[PBE] ScIn₂GaO₆ in R3, rhombohedral: formation energy = -2.06 eV/atom
[PBEsol] In₅GaSbPAs₄ in Pm, monoclinic: formation energy = -0.17 eV/atom
[PBE] Hf4Mn4P7 in I4/mmm: formation energy = -0.83 eV/atom
[PET-OMat-S (machine-learned potential)] Cs₃Cl₂Br in P3̄m1, trigonal: formation energy = -2.00 eV/atom
[PBE] CaS3 in Pmm2 (remark: doubtful: it includes the strain energy of another functional's geometry): formation energy = -0.81 eV/atom
[LAK] InGaSe₃ in Cm, monoclinic (remark: doubtful: it includes the strain energy of another functional's geometry): formation energy = -0.55 eV/atom
[PBE] TiTaVSi₆ in P2, monoclinic: formation energy = -0.52 eV/atom
[PBEsol] Ge₅OSe₄ in I4/mmm, tetragonal: formation energy = -0.25 eV/atom
[PBE+U] CoTl₂O₄ in Cmcm, orthorhombic: formation energy = -1.07 eV/atom
[PBEsol] Ti₃Ir₃GeSi₂ in P6̄2m, hexagonal (remark: doubtful: it includes the strain energy of another functional's geometry): formation energy = -0.88 eV/atom
[PBE] AgGa₄ in P6̄m2, hexagonal (remark: doubtful: it includes the strain energy of another functional's geometry): formation energy = 0.02 eV/atom
[MS2] TaWMo₃N₅ in P3m1, trigonal (remark: doubtful: it includes the strain energy of another functional's geometry): formation energy = -0.44 eV/atom
[PET-OMAD-S (machine-learned potential)] ordered Si₀.₅Ge₀.₅ in P3m1, trigonal: formation energy = 0.02 eV/atom
[LDA] ordered PbS₀.₅Se₀.₅ in R3̄m, rhombohedral (remark: doubtful: it includes the strain energy of another functional's geometry): formation energy = -0.65 eV/atom
[PBE+U] Tl₆VO₅ in I4mm, tetragonal: formation energy = -1.17 eV/atom
[PBEsol] Hg₂PF in R3m, rhombohedral: formation energy = -0.36 eV/atom
[PBE] low quartz (SiO₂): formation energy = -2.80 eV/atom [lab value: formation enthalpy = -910.86 kJ/mol (low quartz, 298.15 K, fluorine combustion calorimetry)]
[PBE] Cs2NaAuCl6 in I4/mmm: formation energy = -1.33 eV/atom
[PBE+D3(BJ)] ordered In₀.₅Al₀.₅As₀.₂₅Sb₀.₇₅ in Pmm2, orthorhombic (remark: doubtful: it includes the strain energy of another functional's geometry): formation energy = -0.10 eV/atom
[LDA] ordered Sn₀.₁Si₀.₄Ge₀.₅ in R3m, rhombohedral: formation energy = 0.06 eV/atom
[r2SCAN+D4] Bi₂OSI₂ in P4̄m2, tetragonal: formation energy = -0.72 eV/atom
[PBE+U] Gd₂Rh₅CoB₂ in P4/mbm, tetragonal: formation energy = -0.52 eV/atom
[PBE] Hf2ZrSiO8 in Pmm2: formation energy = -2.98 eV/atom
[PW91] ordered Na₀.₅Li₀.₅VSe₂ in P2/m, monoclinic (remark: doubtful: it includes the strain energy of another functional's geometry): formation energy = -0.99 eV/atom